DFT results

At the HSE level, InAl3As2P2 [Pmm2] shows a volume of 22.8 Å³/atom.
At the PET-OMat-S (machine-learned potential) level, VMo5 [Cmmm] shows a volume of 15.4 Å³/atom.